Computed values

formula  symmetry  system  functional  remark  result
VCo3GeSi3  R3  -  r²SCAN  doubtful: it includes the strain energy of another functional's geometry  ΔH_f -0.3 eV/atom
FeSbAsS  P4/nmm  -  GGA-PBEsol  -  average DOS within approximately ±0.2 eV of the Fermi level 0.619 states/eV per atom; near-E_F spin polarization -36.37 %; largest local magnetic moment (spin contribution) 2.217 Bohr magnetons
NbMoSe3Te  P3m1  biaxially strained by +1% in the (0001) plane  r2SCAN+D3(BJ)  -  cell volume per atom 23 Å³/atom
IrCoSi2  P2_1  biaxially strained by +3.6% in the (001) plane  HSE06  doubtful: the step to a band edge, which was taken from another method's bands, may not hold here  calculated band-gap energy 0.3 eV
AlInO3  R3c  -  revTPSS  doubtful  direction-averaged hole mass m_h (harmonic mean) 2.762 m_e
Mg2BVO6  R3  -3% uniaxial strain along [11-20]  PET-MAD-S 1.6 (machine-learned potential)  -  ΔE vs. the undeformed cell 7.080 meV per atom; stress along the uniaxial loading direction (positive for tension) -8.076 GPa
Ga2AlAs2Sb  Imm2  -  r²SCAN  -  cell volume per atom 25 Å³/atom
WCS  C2/m  under an applied pressure of 2.5 GPa  PET-MAD-S 1.6 (machine-learned potential)  -  cell volume per atom 12 Å³/atom